First-principles data

Task: estimate the PBEsol on HSE06 geometries result for zinc at the indium position next to germanium at the indium position in c-diindium trioxide (charge +1, spin 1/2, on the In site with 6 O at a mean 2.18 Å and the In site with 6 O at a mean 2.19 Å, about C1 symmetry, nucleus: Ge with 6 O at 1.89 to 1.98 Å, part of the defect, 5.23 Å from the atom with the most spin) (remark: a lower, rearranged state exists; the sign means little, as η is near 1).
Answer: quadrupole coupling eQVzz/h of ⁷³Ge -11.7 MHz

Task: estimate the r²SCAN result for N on O's site in amorphous Ga-Zn oxide (Ga:Zn = 1:1) (remark: a learned potential made the glass; not checked against measurements, and a related check on crystals missed; a single hole may be bound too weakly).
Answer: standard deviation over sites of the transition level (+1/0) 0.38 eV, standard deviation over sites of the transition level (0/-1) 0.27 eV, standard deviation over sites of the transition level above valence band (+1/0) 0.33 eV and standard deviation over sites of the transition level above valence band (0/-1) 0.27 eV

Q: What does r2SCAN+rVV10 give for the reaction O-H* + O-GeBr3* → (O)2GeBr2* + HBr (later ligand exchange; following O-H* + GeBr4 → O-GeBr3* + HBr; the grafted Ge is bonded to one O of the surface) on a-SiO2 at a surface coverage of 4.1 OH/nm² (A_cell = 1.45 nm²) (remark: one patch of a glass that a learned potential made)?
A: The highest occupied level of the slab (before the step, relative to vacuum) is -8.05 eV, the lowest unoccupied level of the slab (before the step, relative to vacuum) is -3.80 eV and the change in the cell's outward dipole (at the transition state, from the surface before the step) is -0.51 e Å.

Q: What does r2SCAN on r2SCAN+rVV10 geometries give for an N atom (in C9H17N2Zr; bonded to 2 C and Zr, and to Hf of the surface) of the adsorbed product of the step O-H* + ZrCp(NMe2)3 → O-Zr(C5H5)(NMe2)2* + HNMe2 on amorphous HfO2 surface at a coverage of 6.7 OH per nm² (areal coverage of 0.84 per square nanometer) (remark: one small patch, and a learned potential made the glass; the product may have lower forms)?
A: The Bader charge of N (ground state) is -1.28 e, the Bader charge of N (with the core hole, counting its charge) is -1.21 e and the adsorbate's gain of Bader electrons with the core hole (which overstates the charge transfer) is 0.19.

Task: estimate the r2SCAN+rVV10 result for tetragonal (P42/nmc) ZrO2 co-doped with 3.12 at.% Ba and 3.12 at.% Mo (cation basis) (σ = 0, single SQS configuration, Zr30BaMoO64).
Answer: mean Bader charge of Ba 1.53 e, mean Bader charge of Zr 2.69 e, mean Bader charge of Mo 2.80 e and mean Bader charge of O -1.33 e

Task: estimate the DD-r2SCAN result for Ge on Zn's site in zinc-blende ZnS in F-43m (net spin 0 μB at charge +2 and 1 μB at charge +1) (remark: from an extrapolated curve; such barriers missed their lab check, and real ones can be far lower).
Answer: classical capture barrier from the configuration-coordinate curves (electron capture at charge +2) 0.57 eV

Q: What does r2SCAN-D4//ωB97X-D3(BJ) give for the gas-phase dissociation NbF5(OMe2) → NbF5 + Me2O (remark: not checked against measurements)?
A: The bond dissociation energy at 0 K is 0.96 eV.

Task: estimate the rev-vdW-DF2 result for Cl-precovered Rh(111) (6.0 Cl per nm²) with adsorbed HI (slab cell with a surface area of 1.01 nm²).
Answer: net Bader charge on the adsorbate 0.24 e, work function change on adsorption -0.32 eV and highest harmonic wavenumber of the adsorbate 1751 cm-1

Q: What does RPBE//rev-vdW-DF2 give for the reaction 6 Ni(s) + B2H6(g) → 2 Ni3B(s) + 3 H2(g) (remark: not checked against measurements)?
A: The electronic reaction energy is -1.72 eV, the reaction free energy with each gas at 1 bar (200 °C) is -3.13 eV, the reaction free energy with each gas at 1 bar (300 °C) is -3.34 eV and the reaction free energy with each gas at 1 bar (400 °C) is -3.57 eV.

Task: estimate the rev-vdW-DF2//r2SCAN+rVV10 result for a neutral S atom on Si's site in clean Si(001) (2×1) with two atomic layers of Ge on top (in-plane supercell area 2.36 nm²) (remark: r2SCAN+rVV10 missed its lab check; may include the trapping of the dopant's carrier).
Answer: segregation energy from the ninth atomic layer to the third atomic layer (between the dimer rows) (negative if favourable) -0.54 eV, segregation energy from the ninth atomic layer to the third atomic layer (under a dimer row) (negative if favourable) -1.36 eV and segregation energy from the ninth atomic layer to the fourth atomic layer (between the dimer rows) (negative if favourable) -0.21 eV

Task: estimate the HSE06 result for technetium at the magnesium position in MgO (magnesium monoxide) in Fm-3m (q = +3, S = 1, ~D4h symmetry).
Answer: net spin on all the Mg atoms 0.02 electrons, net spin on all the O atoms 0.43 electrons and net spin on all the Tc atoms 1.55 electrons

Q: What does DD-PBE0 on HSE06 geometries give for Pt on Si's site next to Sn on Si's site in diamond cubic Si in Fd-3m (charge -1, spin 1/2, about C1 symmetry, nucleus: Si with 4 Si at 2.31 to 2.36 Å, 3.88 Å from the atom with the most spin) (remark: sensitive to the k-mesh)?
A: The net spin on the atom (in its Voronoi cell) is 0.019 electrons.

Q: What does r2SCAN+rVV10 give for Y/Pt(111) (single adatom) (remark: the program warned about an electronic state)?
A: The distance to the nearest Pt atom (at its lowest site) is 2.61 Å, the height above the clean surface's outermost atom (at its lowest site) is 2.04 Å, the Bader charge (at its lowest site) is 1.68 e, the magnitude of its Hirshfeld spin moment (at its lowest site) is 0.00 μB and the energy in the hcp hollow less that in the fcc hollow is -0.090 eV.

Task: estimate the PBEsol on r2SCAN geometries result for interstitial palladium in Ta (elemental tantalum) in Im-3m (remark: not checked against measurements).
Answer: solution energy (against bulk Pd) 3.60 eV

Task: estimate the HSE06 result for yttrium at the zirconium position next to carbon at the oxygen position in ordered Hf0.5Zr0.5O2 in Pc (polar orthorhombic phase, Hf and Zr in alternate (001) planes, charge 0, spin 1/2, on the O site with 2 Hf and 1 Zr at a mean 2.11 Å, about C1 symmetry, nucleus: O with 1 C at 1.42 Å, 2 Hf at 2.10 to 2.88 Å and 1 Zr at 2.19 Å, 1.42 Å from the atom with the most spin) (remark: this charge is never the stable one).
Answer: net p spin on the atom (in its PAW sphere) 0.100 electrons

Q: What does PBEsol on r2SCAN+rVV10 geometries give for bulk layered hexagonal (P63/mmc) ZnO (remark: not checked against measurements)?
A: The energy relative to the bulk wurtzite (P63mc) phase is 122.7 meV per cation.

Task: estimate the optB88-vdW//rev-vdW-DF2 result for hydrogen adatom on silicon-precovered molybdenum (321) (5.4 × 10¹⁴ Si atoms/cm²) (slab cell with a surface area of 1.11 nm²) (remark: the same calculation in rev-vdW-DF2 missed its lab check on clean surfaces).
Answer: formation energy (against H2(g)) -0.61 eV and change in adsorption energy from the clean surface (positive if weaker) 0.14 eV

Task: estimate the harmonic transition-state theory on RPBE//rev-vdW-DF2 result for the reaction Nb(CH3)3Cl2* → Nb(CH3)3Cl* + Cl* on Si-terminated NbSi2(10-12) precovered with 7.8 Cl per nm² (slab cell with a surface area of 1.53 nm²) (remark: the surface itself rearranges; an adsorbed state may be short-lived; the layer has a lower arrangement that the search missed; the layer rearranges into a higher form than its reference, and a lower one may exist; may be too fast, as any rise to the separated fragments isn't counted; the reactant is unbound in this method, so this means little).
Answer: log10 of the forward rate constant in s⁻¹ (200 °C) -51.7, log10 of the forward rate constant in s⁻¹ (300 °C) -41.1 and log10 of the forward rate constant in s⁻¹ (400 °C) -33.7

Q: What does rev-vdW-DF2 give for the reaction Ti(N(CH3)2)4* → Ti(N(CH3)2)3* + N(CH3)2* on Si-terminated C54-TiSi2(111) precovered with 7.7 CH3 per nm² (slab cell with a surface area of 1.82 nm²) (remark: this method missed its lab check on clean surfaces' barriers; the surface itself rearranges; the barrier may be too high, as the path starts above the reactants' lowest state; the layer rearranges into a higher form than its reference, and a lower one may exist)?
A: The activation barrier from the adsorbed reactant is 2.31 eV.

Q: What does r2SCAN+rVV10 on r2SCAN geometries give for an extra Ru atom in amorphous SrTiO3 (mean over cells' lowest sites) (remark: not checked against measurements; a learned potential made the glass)?
A: The transition level above valence band (+4/+3) is 0.82 eV, the transition level above valence band (+3/+2) is 1.65 eV, the transition level above valence band (+2/+1) is 2.07 eV and the transition level above valence band (+1/0) is 2.48 eV.

Q: What does r2SCAN+rVV10 give for the reaction Si-H + HCl → Si-Cl + H2 of one molecule with one Si-H bond in silicon-rich hydrogenated amorphous silicon nitride (SiN:H) with 13% H (modelled as Si52N56H16) (at one 1.48 Å bond picked as typical, with the attacked Si bonded to 1 H and 3 N, and the leaving H to 1 Si, at the transition state) (remark: the glass is a bond-switching model)?
A: The Bader charge of the attacked Si is 3.01 e, the Bader charge of the leaving H is -0.30 e, the Bader charge of the molecule's Cl is -0.65 e and the Bader charge of the transferred H is 0.17 e.

Q: What does HSE06 on r2SCAN geometries give for an O atom (bonded to 1 In and 2 Ga; 3.58 Å from the defect) at interstitial H (charge -1; as H on metal; nearest metals Zn at 1.8 Å, Ga at 1.8 Å, Zn at 2.2 Å, Zn at 2.5 Å and Zn at 2.7 Å) in amorphous In-Ga-Zn oxide (In:Ga:Zn = 1:1:4) (remark: such values missed their lab check; a learned potential made the glass; usually not the lowest form at this charge)?
A: The quadrupole coupling C_Q of ¹⁷O is 5.22 MHz.

Task: estimate the HSE06 result for mercury at the germanium position in rutile germanium(IV) oxide (overall spin moment 1 μB when the defect charge is -1, 0 μB when it is -2) (remark: such values missed their lab check).
Answer: relaxation energy (charge -1, from the geometry of charge -2) 0.90 eV, Huang Rhys factor (charge -1, from the geometry of charge -2) 13, effective phonon energy (charge -1, along the -1/-2 configuration coordinate) 63 meV, relaxation energy (charge -2, from the geometry of charge -1) 0.98 eV, Huang Rhys factor (charge -2, from the geometry of charge -1) 14 and effective phonon energy (charge -2, along the -1/-2 configuration coordinate) 63 meV

Q: What does RPBE on r2SCAN geometries give for interstitial gallium in N5Ta4 in I4/m (remark: not checked against measurements)?
A: The solution energy (against bulk Ga) is 3.39 eV.

Task: estimate the LC-ωPBE-D3(BJ)/SMD//B3LYP-D4 with no outer waters and a literature proton hydration energy result for the aqueous half-reaction [Cu(NH3)3(H2O)3]³⁺ + e⁻ ⇌ [Cu(NH3)3(H2O)2]²⁺ + H2O (remark: the same calculation in ωB97M-V/SMD missed its lab check; the method's mean absolute error on like measurements is 0.44 V).
Answer: standard reduction potential vs SHE 2.80 V

Task: estimate the LDA result for tetragonal (P42/nmc) Hf0.5Zr0.5O2 with Y on 6.25% of the cation sites and H on 3.12% of the anion sites (stress-free, one quasi-random Hf15Zr15Y2O62H2 cell) (remark: the same calculation in r2SCAN+rVV10 missed its lab check; functionals disagree widely).
Answer: mean static permittivity (at fixed strain) 40.1, lowest principal static permittivity (at fixed strain) 21.6, middle principal static permittivity (at fixed strain) 45.3 and highest principal static permittivity (at fixed strain) 53.4

Task: estimate the r2SCAN+rVV10 result for initially bare GaN(10-10), after adsorbing 2.0 H per nm² (0.99 nm² cell).
Answer: number of broken back bonds in the cell 0

Q: What does r2SCAN+rVV10 give for 1L SiSe (SnS-type) with a neutral 180° domain wall (starting from a between-rows wall, a two-wall supercell 6 cells long) (remark: not checked against measurements; the wall may be at a saddle, and functionals differ widely)?
A: The wall energy (negative if stripes are preferred) is 206.73 meV/Å and the peak polar displacement between the walls as a share of the uniform layer's is 1.01.

Task: estimate the PBEsol at r2SCAN's lattice result for a nitrogen interstitial next to gallium at the aluminum position in 2H-aluminium nitride (C1 geometry, q = +3) (remark: the structure may be metastable in r2SCAN).
Answer: bond length N-N (at the defect) 1.141 Å

Q: What does ωB97M-V/SMD//B3LYP-D4 with no outer waters give for the equilibrium in water between reactants [WO2(C2H4NO2)(OH)2]⁻ + C2H5NO2 and products [WO3(C2H4NO2)(C2H5NO2)]⁻ + H2O (ligand, in any protonation state: glycinate) (remark: not checked against measurements, and ωB97M-V/SMD's mean absolute error on binding constants is 9.3 log units)?
A: The log10 of the equilibrium constant at 25 °C is -1.2 and the standard Gibbs energy of reaction at 25 °C is 6.6 kJ/mol.

Q: What does rev-vdW-DF2 give for oxygen-assisted abstraction Ir(CH2CHCH2)3* + O* → Ir(CH2CHCH2)2* + CH2CH(CH2)O* on Ir(211) precovered with 7.7 O per nm² (slab cell with a surface area of 1.82 nm²) (remark: this method missed its lab check on clean surfaces' barriers; the barrier may be too low, as DFT didn't follow the whole path; DFT didn't follow the whole path)?
A: The activation barrier from the separately adsorbed reactants is 2.79 eV.

Task: estimate the optB88-vdW//rev-vdW-DF2 result for Al(C2H5)3 adsorbed on Al/Sc-terminated Al3Sc(111) precovered with 2.5 Me-amd per nm² (2.03 nm² cell, Me-amd: N,N'-dimethylacetamidinate) (remark: the same calculation in rev-vdW-DF2 missed its lab check on clean surfaces; the layer rearranges into a higher form than its reference, and a lower one may exist).
Answer: adsorption energy (negative if bound) -1.10 eV